DFT results

At the r2SCAN on r2SCAN+rVV10 geometries level, a Cl atom (bonded to Hf, and to La of the surface) of intact adsorbed HfCl4 on hydroxylated hexagonal La2O3(0001), with 10.0 OH per nm² (coverage 0.83 per nm²) (remark: one of several forms of this termination; the surface is metastable, as it has a lower form; a bond of the surface opens) shows a ground-state Bader charge of Cl of -0.72 e. At the r2SCAN on r2SCAN+rVV10 geometries level, a Cl atom (bonded to Si; one of 4 alike) of intact adsorbed SiCl4 on AlN(10-10), with one OH on each top Al and one H on each top N (coverage 1.08 per nm²) (remark: the surface is metastable, as it has a lower form; at best metastable, as a reacted form is lower) shows a ground-state Bader charge of Cl of -0.73 e, a q_Bader(Cl) with the core hole (hole charge included) of 0.03 e, a change in adsorbate Bader electron population from the ground state to the core-hole state (overestimates electron transfer) of 0.12 and a range of initial-state Cl 2p3/2 core-level shifts among like atoms (max − min) of 0.18 eV. At the r2SCAN on r2SCAN+rVV10 geometries level, a Cl atom (in Cl4Ta; bonded to Ta, and to Cu of the surface; one of 3 alike) of the adsorbed product of the step TaCl5 → TaCl4* + Cl* on bare Cu(111) (coverage 1.14 per nm²) (remark: the product may have lower forms) shows a ground-state Bader charge of Cl of -0.56 e, a q_Bader(Cl) with the core hole (hole charge included) of -0.02 e, a change in adsorbate Bader electron population from the ground state to the core-hole state (overestimates electron transfer) of 0.73 and a range of initial-state Cl 2p3/2 core-level shifts among like atoms (max − min) of 0.05 eV. At the r2SCAN on r2SCAN+rVV10 geometries level, a Cl atom (bonded to Hf; one of 4 alike) of intact adsorbed HfCl4 on α-cristobalite SiO2(101) with 4.9 NH2 per nm² (coverage 0.61 per nm²) (remark: one of several forms of this termination; the surface is metastable, as it has a lower form) shows a ground-state Bader charge of Cl of -0.66 e, a q_Bader(Cl) with the core hole (hole charge included) of 0.06 e, a change in adsorbate Bader electron population from the ground state to the core-hole state (overestimates electron transfer) of 0.11 and a range of initial-state Cl 2p3/2 core-level shifts among like atoms (max − min) of 0.41 eV. According to r2SCAN on r2SCAN+rVV10 geometries, a Cl atom (in Cl3Ti; bonded to Ti, and to 2 Y of the surface; one of 2 alike) of the adsorbed product of the step O-H* + TiCl4 → O-TiCl3* + HCl on hydroxylated (111)-oriented slab of bixbyite Y2O3 with 3.1 bridged OH groups per nm² (surface coverage 0.52 nm⁻²) (remark: the product may have lower forms) has a ground-state Bader charge of Cl of -0.74 e, a q_Bader(Cl) with the core hole (hole charge included) of -0.01 e, a change in adsorbate Bader electron population from the ground state to the core-hole state (overestimates electron transfer) of 0.21 and a range of initial-state Cl 2p3/2 core-level shifts among like atoms (max − min) of 0.07 eV. At the r2SCAN on r2SCAN+rVV10 geometries level, a Cl atom (in Cl4Ta; bonded to Ta; accepting an H bond from O) of the adsorbed product of the step O-H* + TaCl5 → O-TaCl4* + HCl on amorphous HfO2 bearing 6.7 OH groups per square nanometer (surface coverage 0.84 nm⁻²) (remark: one small patch, and a learned potential made the glass; the product may have lower forms) shows a ground-state Bader charge of Cl of -0.68 e, a q_Bader(Cl) with the core hole (hole charge included) of 0.04 e and a change in adsorbate Bader electron population from the ground state to the core-hole state (overestimates electron transfer) of 0.21. At the r2SCAN meta-GGA level, chlorine trapped by the nitrogen vacancy in Nb2N in P-31m (lowest in energy of the symmetry-distinct N sites, Cl–Nb coordination number 6) shows a net Bader charge of chlorine of -1.21 e and a Bader atomic volume of chlorine of 14.5 Å3. At the r2SCAN on r2SCAN+rVV10 geometries level, a Cl atom (bonded to B; Cl-B 1.80 Å) of intact adsorbed BCl3 on clean (110) surface of GaAs (surface coverage 0.74 nm⁻²) shows a ground-state Bader charge of Cl of -0.70 e, a q_Bader(Cl) with the core hole (hole charge included) of 0.03 e and a change in adsorbate Bader electron population from the ground state to the core-hole state (overestimates electron transfer) of 0.36. At the r2SCAN meta-GGA level, an added Cl atom (bonded to 1 Ti at 2.48 Å and 2 Zr at 2.57 to 2.74 Å; 2.3 Å into the monoclinic ZrO2(010) from the electrode's outer plane) at interstitial Cl (2.3 Å into the monoclinic ZrO2(010) from the electrode's outer plane) in a stack of m-phase ZrO2(010) film between TiN(001) contacts with 5.5 added oxygen atoms per square nanometer (remark: one small model of the interface) shows a ground-state Bader charge of Cl of -0.66 e and an on-site electron population difference, core-hole state minus ground state, in bands within ~1 eV of E_F of 0.00. At the r2SCAN on r2SCAN+rVV10 geometries level, a Cl atom (in Cl3H3N2W; bonded to W; one of 3 alike) of the adsorbed product of the step N-WCl4* + N2H4 → N-WCl3(NHNH2)* + HCl (earlier: WCl5 binds at N-H and loses Cl as HCl) on β-Si3N4 (0001) with surface densities of 6.0 nm⁻² for NH2 and 6.0 nm⁻² for NH (surface coverage 0.67 nm⁻²) (remark: the product may have lower forms) shows a ground-state Bader charge of Cl of -0.62 e, a q_Bader(Cl) with the core hole (hole charge included) of 0.04 e, a change in adsorbate Bader electron population from the ground state to the core-hole state (overestimates electron transfer) of 0.21 and a range of initial-state Cl 2p3/2 core-level shifts among like atoms (max − min) of 0.38 eV. At the r2SCAN meta-GGA level, an additional Cl atom in a-W4N (in one cell, at the highest saddle of the easiest endless path, with nearby atoms W 2.29, W 2.33, W 2.37, N 2.58, W 2.58, W 2.83, W 2.90 Å away) (remark: a learned potential made the glass) shows a QTAIM charge on Cl of -0.83 e, an approximate partial molar volume of chlorine (per atom) of 14.4 Å3 and a largest displacement of any host atom (here W) of 1.15 Å. According to r2SCAN on r2SCAN+rVV10 geometries, a Cl atom (bonded to Hf, and to 3 Co of the surface; one of 2 alike) of intact adsorbed HfCp2Cl2 on pristine Co(0001) (surface coverage 1.19 nm⁻²) has a ground-state Bader charge of Cl of -0.66 e, a q_Bader(Cl) with the core hole (hole charge included) of -0.12 e and a change in adsorbate Bader electron population from the ground state to the core-hole state (overestimates electron transfer) of 0.60. According to r2SCAN on r2SCAN+rVV10 geometries, a Cl atom (bonded to 3 F, and to O of the surface) of intact adsorbed ClF3 on bare anatase TiO2(101) (coverage 0.86 per nm²) (remark: at best metastable, as a reacted form is lower; less sure, as electrons probably drifted into a level that the hole pulls down) has a q_Bader(Cl) with the core hole (hole charge included) of 1.12 e and a change in adsorbate Bader electron population from the ground state to the core-hole state (overestimates electron transfer) of 0.57. According to r2SCAN on r2SCAN+rVV10 geometries, a Cl atom (bonded to Al) of intact adsorbed AlMeCl2 on Ir(111)-(2×2) with 0.25 ML of O in fcc sites (surface coverage 0.98 nm⁻²) (remark: at best metastable, as a reacted form is lower) has a ground-state Bader charge of Cl of -0.80 e, a q_Bader(Cl) with the core hole (hole charge included) of -0.01 e and a change in adsorbate Bader electron population from the ground state to the core-hole state (overestimates electron transfer) of 0.26. According to r2SCAN meta-GGA, Cl migration by the interstitial mechanism in TiAl in P4/mmm (at the highest saddle for diffusion in three dimensions, Cl next to 3 Al and 3 Ti, host Al/Ti displaced off the lattice sites) (remark: run without spin, though r2SCAN would give the crystal moments) has a net Bader charge of chlorine of -1.38 e and a Bader atomic volume of chlorine of 17.8 Å3. According to r2SCAN on r2SCAN+rVV10 geometries, a Cl atom (bonded to Si, and to Ta of the surface; one of 3 alike) of intact adsorbed SiCl4 on clean (100) facet of the cubic polymorph of TaN (distorted structure) (surface coverage 0.65 nm⁻²) (remark: the thin slab distorts; the surface is metastable, as it has a lower form; partly dissociated, with a bond stretched by over 18%; at best metastable, as a reacted form is lower) has a ground-state Bader charge of Cl of -0.68 e, a q_Bader(Cl) with the core hole (hole charge included) of -0.05 e, a change in adsorbate Bader electron population from the ground state to the core-hole state (overestimates electron transfer) of 0.49 and a range of initial-state Cl 2p3/2 core-level shifts among like atoms (max − min) of 0.42 eV. According to r2SCAN on r2SCAN+rVV10 geometries, a Cl atom (bonded to W, and to Rh of the surface; one of 2 alike) of intact adsorbed WCl5 on bare Rh(111) (coverage 1.01 per nm²) (remark: includes a rearrangement of the slab; may be in another magnetic state; at best metastable, as a reacted form is lower) has a ground-state Bader charge of Cl of -0.45 e, a q_Bader(Cl) with the core hole (hole charge included) of 0.00 e and a change in adsorbate Bader electron population from the ground state to the core-hole state (overestimates electron transfer) of 0.75.